compound	symmetry	case	theory	remark	result
SnGe3Si2N8	Pm	-	PBEsol0	-	computed width of the largest electronic gap close to E_F 4.077 eV; computed HOMO-LUMO energy gap ΔE_HL 4.077 eV
BaAlSiH	#156	at a (0001) biaxial strain of +0.5%, indices referred to the ordered structure's axes	DFT-PBE	-	computed width of the largest electronic gap close to E_F 0.720 eV; computed HOMO-LUMO energy gap ΔE_HL 0.720 eV
thallous oxide (Tl₂O)	-	free-standing 2D crystal	HSE06@PBE	-	computed width of the largest electronic gap close to E_F 1.474 eV; computed HOMO-LUMO energy gap ΔE_HL 1.474 eV
ScGeBi₃Te₇	#156	V_{Te}× defect (site 7 of 7), simulation box of 36 atoms	DFT-HSE06	doubtful: a missing or small moment may come from starting with too little spin, or none	computed width of the largest electronic gap close to E_F 0.980 eV; total magnetic moment per cell 0.000 μ_B; largest single-site spin moment (m_max) 0.001 μ_B